Calculated properties

Formula; Symmetry; Method; Remark; ΔE_mix vs. P63mc InN and P63mc AlN [meV/atom]
ordered Al0.875In0.125N; #156; PET-OMat-S (machine-learned potential); -; 36.29
ordered Al0.5In0.5N; #8; PET-OMAD-S (machine-learned potential); -; 18.20
Al3In5N8; Cm; LDA; doubtful: it includes the strain energy of another functional's geometry; 42.82